First-principles data

crystal; space group; method; result
orthorhombic LaCrOTe2; Pnma, orthorhombic; r²SCAN; "maximum altermagnetic spin splitting 0.15 eV; average altermagnetic (AM) splitting of opposite-spin bands 0.033 eV; energy of the lowest non-altermagnetic order relative to the lowest altermagnetic order 3.1 meV per magnetic atom"
K4Mn2SiAs4; I-42m; r2SCAN+rVV10; "maximum altermagnetic spin splitting 0.60 eV; energy of the lowest non-altermagnetic order relative to the lowest altermagnetic order 0.5 meV per magnetic atom"
6H-rubidium manganese trichloride; -; r2SCAN+U+rVV10; "maximum altermagnetic spin splitting 0.03 eV; energy of the lowest non-altermagnetic order relative to the lowest altermagnetic order 6.9 meV per magnetic atom"
tetragonal RbCu2VO5; P4mm, tetragonal; r²SCAN; "maximum altermagnetic spin splitting 0.41 eV; average altermagnetic (AM) splitting of opposite-spin bands 0.113 eV; energy of the lowest non-altermagnetic order relative to the lowest altermagnetic order -0.1 meV per magnetic atom"
orthorhombic bismuth chromite; -; r2SCAN+U; "maximum altermagnetic spin splitting 0.23 eV; average altermagnetic (AM) splitting of opposite-spin bands 0.038 eV; energy of the lowest non-altermagnetic order relative to the lowest altermagnetic order 3.4 meV per magnetic atom"
orthorhombic Mn2CrBrCl5; Pmn21, orthorhombic; r2SCAN+U; "maximum altermagnetic spin splitting 0.30 eV; average altermagnetic (AM) splitting of opposite-spin bands 0.116 eV; energy of the lowest non-altermagnetic order relative to the lowest altermagnetic order 7.0 meV per magnetic atom"
monoclinic CuNiO(SO4); C2/c, monoclinic; r²SCAN; "maximum altermagnetic spin splitting 0.40 eV; average altermagnetic (AM) splitting of opposite-spin bands 0.078 eV; energy of the lowest non-altermagnetic order relative to the lowest altermagnetic order 3.4 meV per magnetic atom"
monoclinic NaCoF4; P21/c, monoclinic; r2SCAN+U; "maximum altermagnetic spin splitting 0.09 eV; average altermagnetic (AM) splitting of opposite-spin bands 0.015 eV; energy of the lowest non-altermagnetic order relative to the lowest altermagnetic order -0.1 meV per magnetic atom"
Mn2PN3; Cmc21; r2SCAN+rVV10; "maximum altermagnetic spin splitting 0.24 eV; average altermagnetic (AM) splitting of opposite-spin bands 0.042 eV; energy of the lowest non-altermagnetic order relative to the lowest altermagnetic order 0.0 meV per magnetic atom"
Li3RuO4; I-43m; r²SCAN; "maximum altermagnetic spin splitting 0.15 eV; average altermagnetic (AM) splitting of opposite-spin bands 0.034 eV; energy of the lowest non-altermagnetic order relative to the lowest altermagnetic order 3.0 meV per magnetic atom"
monoclinic CuFeO(AsO4); C2/c, monoclinic; r²SCAN; "maximum altermagnetic spin splitting 0.31 eV; average altermagnetic (AM) splitting of opposite-spin bands 0.077 eV; energy of the lowest non-altermagnetic order relative to the lowest altermagnetic order 13.5 meV per magnetic atom"
orthorhombic ferrous chloride; Pnnm, orthorhombic; r2SCAN+U+rVV10; "maximum altermagnetic spin splitting 0.37 eV; average altermagnetic (AM) splitting of opposite-spin bands 0.061 eV; energy of the lowest non-altermagnetic order relative to the lowest altermagnetic order 7.7 meV per magnetic atom"
monoclinic Mg2NiMnO4; Cc, monoclinic; r2SCAN+U; "maximum altermagnetic spin splitting 0.07 eV; energy of the lowest non-altermagnetic order relative to the lowest altermagnetic order 14.9 meV per magnetic atom"
monoclinic FeClF; P21, monoclinic; r2SCAN+U; "maximum altermagnetic spin splitting 0.13 eV; average altermagnetic (AM) splitting of opposite-spin bands 0.026 eV; energy of the lowest non-altermagnetic order relative to the lowest altermagnetic order 5.6 meV per magnetic atom"
tetragonal silver iron sulfide; I-42d, tetragonal; r²SCAN; "maximum altermagnetic spin splitting 0.15 eV; energy of the lowest non-altermagnetic order relative to the lowest altermagnetic order 78.5 meV per magnetic atom"
monoclinic KNb2F6; Cc, monoclinic; r²SCAN; "maximum altermagnetic spin splitting 0.14 eV; average altermagnetic (AM) splitting of opposite-spin bands 0.018 eV; energy of the lowest non-altermagnetic order relative to the lowest altermagnetic order 0.0 meV per magnetic atom"
rhombohedral FeCrO3; R3c, rhombohedral; r2SCAN+U; "maximum altermagnetic spin splitting 0.13 eV; energy of the lowest non-altermagnetic order relative to the lowest altermagnetic order 15.9 meV per magnetic atom"
monoclinic Cr2SiO5; C2/c, monoclinic; r2SCAN+U; "maximum altermagnetic spin splitting 0.25 eV; average altermagnetic (AM) splitting of opposite-spin bands 0.059 eV; energy of the lowest non-altermagnetic order relative to the lowest altermagnetic order 3.9 meV per magnetic atom"
monoclinic potassium hexaiodorhenate; P21/c, monoclinic; r²SCAN; "maximum altermagnetic spin splitting 0.06 eV; average altermagnetic (AM) splitting of opposite-spin bands 0.010 eV; energy of the lowest non-altermagnetic order relative to the lowest altermagnetic order 2.1 meV per magnetic atom"
Mg4Ni2SiO8; I4/mmm; r2SCAN+U; "maximum altermagnetic spin splitting 0.63 eV; average altermagnetic (AM) splitting of opposite-spin bands 0.077 eV; energy of the lowest non-altermagnetic order relative to the lowest altermagnetic order 26.4 meV per magnetic atom"
orthorhombic Li2FeO3; Cmc21, orthorhombic; r2SCAN+U; "maximum altermagnetic spin splitting 0.26 eV; average altermagnetic (AM) splitting of opposite-spin bands 0.035 eV; energy of the lowest non-altermagnetic order relative to the lowest altermagnetic order 2.4 meV per magnetic atom"
CuNiF4; P-421m; r²SCAN; "maximum altermagnetic spin splitting 0.12 eV; average altermagnetic (AM) splitting of opposite-spin bands 0.031 eV; energy of the lowest non-altermagnetic order relative to the lowest altermagnetic order 0.1 meV per magnetic atom"
monoclinic Tl3CuMn2S4; Cm, monoclinic; r²SCAN; "maximum altermagnetic spin splitting 0.30 eV; average altermagnetic (AM) splitting of opposite-spin bands 0.053 eV; energy of the lowest non-altermagnetic order relative to the lowest altermagnetic order 0.8 meV per magnetic atom"
orthorhombic CsCrBr2Cl; Pbcn, orthorhombic; r2SCAN+rVV10; "maximum altermagnetic spin splitting 0.01 eV; average altermagnetic (AM) splitting of opposite-spin bands 0.002 eV; energy of the lowest non-altermagnetic order relative to the lowest altermagnetic order 0.7 meV per magnetic atom"